orthorhombic ZnN₂O₂F₄ in Pmmn, No. 59 by r2SCAN+rVV10 → volume per atom 11.6 Å^3/atom
monoclinic SrLaVO₅ in P2₁/c, No. 14 by DFT (r2SCAN) → crystal density 4.72 g/cm^3, energy relative to the most stable decomposition products -1 meV per atom, cohesive energy 6.36 eV atom⁻¹
rock-salt hafnium(III) nitride by DFT (r2SCAN) → Fermi velocity (RMS average) 11.34 10⁵ m/s, intraband plasma frequency for a-axis polarisation 9.34 eV, b-axis plasma energy ħω_p 9.34 eV, plasma frequency ωp along c 9.34 eV
Zr2Fe in I4/mcm by DFT (r2SCAN) → maximum on-site magnetic moment 2.26 μB, saturation magnetic polarisation Js 0.32 T, modulus of the electron spin polarization P(EF) 29 %
orthorhombic hafnium disilicide (HfSi₂) in Fddd, No. 70, (311) surface plane by DFT (r2SCAN) → surface energy σ 1.79 J/m^2
monoclinic Mo₃C₂ in C2/m, No. 12 by r2SCAN, harmonic → min. optical phonon freq. at Γ (DFT-r2SCAN, neg. if imag.) 96 cm-1, r2SCAN maximum zone-center phonon frequency without the nonanalytic correction 718 cm-1, minimum r2SCAN phonon frequency at cell-doubling zone-boundary points (negative if imaginary) 94 cm-1, frequency of the most unstable phonon mode from r2SCAN (negative, or 0 if all modes are stable) 0 cm-1, maximum phonon frequency (r2SCAN) 727 cm-1, phonon DOS centroid (r2SCAN) 341 cm-1
rhombohedral ScTi₆C₃ in R3̄m, No. 166 by DFT (r2SCAN) → formation enthalpy -0.65 eV atom⁻¹
triclinic K₄MgP₁₄ in P1̄, No. 2 by LAK → net magnetic moment μ 0.00 μ_B/atom
rhombohedral Pb₄Te₂SeS in R3̄m, No. 166 by r2SCAN+rVV10 → crystal density 8.06 g/cm^3, energy relative to the most stable decomposition products 16 meV per atom, cohesive energy 3.44 eV atom⁻¹
hexagonal BaCu₂ in P6/mmm, No. 191, spin-orbit: if heavy by DFT (r2SCAN) → r2SCAN resistivity of a square wire of width 8 nm at 300 K, including any spin-orbit correction 29.6 uOhm cm
orthorhombic yttrium(III) fluoride in Pnma, No. 62 by HSE06+D3 → formation enthalpy -4.38 eV atom⁻¹; vs lab value: formation enthalpy -1718.8 kJ/mol (298 K)
hexagonal La₂NiI in P6₃/mmc, No. 194 by DFT-PBEsol → volume per atom 29.7 Å^3/atom
tetragonal AgCu₂TaTe₄ in P4̄2m, No. 111 by DFT (r2SCAN) → crystal density 6.72 g/cm^3, energy relative to the most stable decomposition products -5 meV per atom, cohesive energy 3.78 eV atom⁻¹
trigonal LuPt₂Ga₂ in P3̄m1, No. 164 by G0W0 from r2SCAN → hot-electron lifetime at 2 eV (G0W0) 16.7 fs, electron inelastic mean free path λ at 2 eV in the G0W0 approximation 8.2 nm, electron inelastic mean free path λ at 5 eV in the G0W0 approximation 1.3 nm, quasihole lifetime at 2 eV from one-shot GW 10.7 fs, inelastic mean free path (IMFP) of 2 eV holes from G₀W₀ 4.9 nm
triclinic Sb₈Se₃S₉ in P1̄, No. 2 by HSE06+D3 → volume per atom 23.6 Å^3/atom
triclinic Rb₃K₃BaHfNb₆O₂₁ in P1, No. 1 by DFT (r2SCAN) → static k value 39.7
MgPtO3 in R-3 by DD-RSH-CAM with spin-orbit coupling → calculated Eg 4.87 eV
Hg3V2O6 in P21/c by DD-r2SCANH with spin-orbit coupling → calculated Eg 2.35 eV
rhombohedral Zn₃InAlO₆ in R3m, No. 160, (011̄2) surface plane by DFT (r2SCAN) (remark: may be polar) → surface energy σ 1.52 J/m^2
rhombohedral Ru₃IrHgSb₉Te₃ in R3, No. 146 by DFT (r2SCAN) → modulus of elasticity in shear 67 GPa, Young's modulus 164 GPa
L12 CoPd₃ by DFT (r2SCAN) → modulus of the electron spin polarization P(EF) 70 %
rhombohedral Lu₆MoO₁₂, partner: sapphire(0001), face: (0 0 1) by a learned potential, on a structure that it relaxed and DFT didn't → interfacial adhesion work W_adh with α-alumina (0001) (MLIP energies and relaxed geometry, without DFT relaxation) 1.33 J/m^2, ratio of work of adhesion on sapphire(0001) to work of cohesion (computed and relaxed with a machine-learning potential, not DFT) 0.67, interfacial energy with sapphire(0001) (MLIP, on the MLIP-relaxed structure, no DFT relaxation) 1.63 J/m^2
cubic Ba₂SnSbO₆ in Fm3̄m, No. 225 by r2SCAN+rVV10, from the optical spectrum → ħω_p (Drude) 3.67 eV
orthorhombic Ba₃PbTe₄ in Cmcm, No. 63, temperature: 600, bands: hse06, doping: 21 by Boltzmann transport with scattering in proportion to the density of states (r2SCAN's bands fitted to HSE06's, with spin-orbit coupling) → Seebeck coefficient α with DOS-proportional scattering at an n-type doping level of 10²¹ cm⁻³ and 600 K -42 μV/K, S (p-type, 10²¹ cm⁻³, 600 K, 1/τ ∝ DOS) 22 μV/K